Simulation summary

Q: What does r²SCAN give for Lu₂MgBi₃ [P6₃/mcm, #193]?
A: The ρ_calc is 9.27 g/cm³, the E_hull (compound itself excluded from the hull) is 85 meV atom⁻¹, the atomisation energy per atom is 3.48 eV atom⁻¹ and the density of states at the Fermi energy is 0.34 per eV per atom.

Q: What does r2SCAN+D4 give for thiodithiazyl dichloride [P2₁, #4]?
A: The cell volume per atom is 21.3 Å³/atom.

Q: What does HSE give for Li2Hf3O7 [P63]?
A: The formation enthalpy is -3.25 eV atom⁻¹.

Q: What does r²SCAN give for Re₃B [Cmcm, #63] (no spin)?
A: The ρ_calc is 19.20 g/cm³, the atomisation energy per atom is 7.43 eV atom⁻¹ and the density of states at the Fermi energy is 0.54 per eV per atom.
Measurements on Re3B (Cmcm) find a density of 19.66 g/cm³ (X-ray density).

Q: What does r2SCAN with independent particles and HSE06's gap give for Na₂ZrWN₄ [I4̄, #82] (gap: HSE06, wavelength: 589, thickness: 500)?
A: The ion-clamped dielectric constant within the independent-particle approximation (IPA) is 5.25.

Task: estimate the GGA-PBE result for Rh4Sn [I4/m].
Answer: cell volume per atom 15.2 Å³/atom

Q: What does GGA-PBE give for RbNa₂CoO₄ [I4̄2m, #121]?
A: The total magnetic moment per atom is 0.00 Bohr magnetons per atom.

Task: estimate the r²SCAN result for Ho2Pd3Sb2 [P-4m2].
Answer: formation enthalpy -1.03 eV atom⁻¹

Q: What does r2SCAN+U+V (U and V by linear response) give for Rb2MnPdF6 [Fm-3m] (element: Pd)?
A: The r2SCAN+U+V max. site moment is 4.21 μB.

Task: estimate the r2SCAN+U result for Sr2CrOsO6 [Pmma].
Answer: calculated smallest direct band-gap energy E_g,dir 0.87 eV

Task: estimate the r²SCAN result for Mg₂CrRuO₆ [R3, #146].
Answer: highest magnetic moment on any atom 2.28 μB, J_s 0.00 T and energy by which FM order is favored over the best competing order -89 meV per magnetic atom

Q: What does r²SCAN give for Pa(BH4)4 [I-42m]?
A: The ρ_calc is 3.25 g/cm³, the E_hull (compound itself excluded from the hull) is 36 meV atom⁻¹, the atomisation energy per atom is 3.43 eV atom⁻¹ and the density of states at the Fermi energy is 0.35 per eV per atom.
In experiments on Pa(BH4)4 (phase not stated), the density is 2.63 g/cm³.